Calculations on rhombohedral Mn₂Pd₄SbSn (No. 166) with rev-vdW-DF2 yield a density of states within about 0.4 eV of the Fermi energy of 0.507 states/eV per atom, a spin polarization P close to the Fermi level of -16.54 % and a largest atomic spin magnetic moment of 3.874 μB.

Calculations on a neutral La vacancy (next to 1 As, 3 S and 2 Sn) in monoclinic AsLa₄S₂Sn (No. 10) (32-atom simulation cell) with DFT-r2SCAN yield a density of states within about 0.4 eV of the Fermi energy of 0.338 states/eV per atom.